{"formula": "Ni3CoO4", "sg": "I4/mmm", "xc": "HSE06 hybrid DFT", "largest atomic moment [μB]": 2.59, "magnetisation [T]": 0.00, "lead of parallel spins over the best other order [meV per magnetic atom]": -96}
{"formula": "GdSc3O6", "sg": "Pc", "xc": "r2SCAN meta-GGA", "remark": "the magnetic order is undecided", "largest atomic moment [μB]": 6.84, "magnetisation [T]": 0.00, "lead of parallel spins over the best other order [meV per magnetic atom]": -1}
{"formula": "CrAl3", "sg": "I4/mmm", "xc": "r2SCAN meta-GGA", "largest atomic moment [μB]": 2.74, "magnetisation [T]": 0.00, "size of the spin polarisation at Fermi level [%]": 0.00, "lead of parallel spins over the best other order [meV per magnetic atom]": -198.4}
{"formula": "ZrTcO4", "sg": "I41md", "xc": "r2SCAN meta-GGA", "largest atomic moment [μB]": 1.64, "magnetisation [T]": 0.00, "lead of parallel spins over the best other order [meV per magnetic atom]": -97}
{"formula": "Nb2VO4", "sg": "C2/m", "xc": "r²SCAN+U", "remark": "the magnetic order is undecided", "largest atomic moment [μB]": 1.55, "magnetisation [T]": 0.28, "size of the spin polarisation at Fermi level [%]": 9, "lead of parallel spins over the best other order [meV per magnetic atom]": 4.1}
{"formula": "Ni2SnO5", "sg": "P2/c", "xc": "r²SCAN+U+rVV10", "largest atomic moment [μB]": 1.56, "magnetisation [T]": 0.28, "lead of parallel spins over the best other order [meV per magnetic atom]": 19.7}
{"formula": "NaMn3CrSe5", "sg": "Ama2", "xc": "HSE06 hybrid DFT", "largest atomic moment [μB]": 4.46, "magnetisation [T]": 0.00, "lead of parallel spins over the best other order [meV per magnetic atom]": -64}
{"formula": "Gd2Ni2O5", "sg": "Pbam", "xc": "r²SCAN+U", "largest atomic moment [μB]": 6.89, "magnetisation [T]": 0.00, "lead of parallel spins over the best other order [meV per magnetic atom]": -53.4}
{"formula": "Fe3Ni", "sg": "P4/mmm", "xc": "r2SCAN meta-GGA", "largest atomic moment [μB]": 3.02, "magnetisation [T]": 2.33, "size of the spin polarisation at Fermi level [%]": 51, "lead of parallel spins over the best other order [meV per magnetic atom]": 150}
{"formula": "BiMo2O7", "sg": "P2_1/m", "xc": "r²SCAN+rVV10", "largest atomic moment [μB]": 0.05, "magnetisation [T]": 0.00, "size of the spin polarisation at Fermi level [%]": 3}
{"formula": "Fe2Ti2O7", "sg": "C2/c", "xc": "r²SCAN+U", "largest atomic moment [μB]": 3.89, "magnetisation [T]": 0.00, "lead of parallel spins over the best other order [meV per magnetic atom]": -52.2}
{"formula": "Hf2NbO6", "sg": "P6_3/mmc", "xc": "r2SCAN meta-GGA", "remark": "the magnetic order is undecided", "largest atomic moment [μB]": 0.56, "magnetisation [T]": 0.10, "size of the spin polarisation at Fermi level [%]": 100, "lead of parallel spins over the best other order [meV per magnetic atom]": 0.0}
{"formula": "TiCoNi2Sb4", "sg": "P3m1", "xc": "r²SCAN+rVV10", "largest atomic moment [μB]": 0.49, "magnetisation [T]": 0.00, "size of the spin polarisation at Fermi level [%]": 2, "lead of parallel spins over the best other order [meV per magnetic atom]": 6}
{"formula": "PdGa2O3", "sg": "P2_1", "xc": "r2SCAN meta-GGA", "remark": "the magnetic order is undecided", "largest atomic moment [μB]": 0.42, "magnetisation [T]": 0.06, "size of the spin polarisation at Fermi level [%]": 49, "lead of parallel spins over the best other order [meV per magnetic atom]": 0.0}
{"formula": "V3MnGa2N2", "sg": "P6_3/mmc", "xc": "r2SCAN meta-GGA", "largest atomic moment [μB]": 2.92, "magnetisation [T]": 0.14, "size of the spin polarisation at Fermi level [%]": 40, "lead of parallel spins over the best other order [meV per magnetic atom]": 12}
{"formula": "Mn2Hf3MoN3", "sg": "Cmme", "xc": "r2SCAN meta-GGA", "largest atomic moment [μB]": 3.00, "magnetisation [T]": 0.00, "size of the spin polarisation at Fermi level [%]": 0.00, "lead of parallel spins over the best other order [meV per magnetic atom]": -127}